PBEsol on HSE06 geometries predicts that Fe on Ga's site next to S on O's site in beta-Ga2O3 (C2/m) (charge +2, spin 5/2, on the O site with 3 Ga at a mean 1.91 Å and the Ga site with 6 O at a mean 2.00 Å, about C1 symmetry, nucleus: S with 1 O at 1.67 Å, 2 Ga at 2.25 to 2.37 Å and 1 Fe at 2.63 Å, part of the defect, 2.63 Å from the atom with the most spin) has a quadrupole coupling eQVzz/h of ³³S of -51.8 MHz and a net spin on the atom (in its Voronoi cell) of 0.086 electrons.

PBEsol on HSE06 geometries gives Li on Zn's site next to S on O's site in wurtzite ZnO (P63mc) (charge 0, spin 1/2, about Cs symmetry, nucleus: S with 3 Zn at 2.28 to 2.30 Å and 1 Li at 2.43 Å, part of the defect and with the most spin) (remark: this charge is never the stable one) a quadrupole coupling eQVzz/h of ³³S of -11.2 MHz and a net spin on the atom (in its Voronoi cell) of 0.304 electrons.